PBE0 run on Ba2CuF6 (Cmce, orthorhombic) (remark: the magnetic order is undecided) finished: magnetic moment per atom = 0.11 μ_B/atom
r²SCAN+U run on cubic La2O3 (Ia-3) finished: magnetic moment per atom = 0.00 μ_B/atom
r2SCAN run on La2C2Te (C2/c, monoclinic) finished: magnetic moment per atom = 0.00 μ_B/atom
HSE06 run on alpha-MnMoO4 finished: magnetic moment per atom = 0.00 μ_B/atom
r2SCAN run on GaTi4N3 (P63/mmc, hexagonal) finished: magnetic moment per atom = 0.00 μ_B/atom
r2SCAN run on ScMgCo4B4 (P4/mmm, tetragonal) finished: magnetic moment per atom = 0.00 μ_B/atom
r²SCAN+rVV10 run on CHCl3 (Pnma, orthorhombic) finished: magnetic moment per atom = 0.00 μ_B/atom
r²SCAN+rVV10 run on Rb2TcCl6 (Fm-3m, cubic) finished: magnetic moment per atom = 0.00 μ_B/atom
r2SCAN run on KNa2PS4 (I-42m, tetragonal) finished: magnetic moment per atom = 0.00 μ_B/atom
r2SCAN run on Ca5P8 (C2/m) finished: magnetic moment per atom = 0.00 μ_B/atom
r²SCAN+rVV10 run on 3R-AgGaO2 finished: magnetic moment per atom = 0.00 μ_B/atom
r2SCAN run on half-Heusler LiInGe finished: magnetic moment per atom = 0.00 μ_B/atom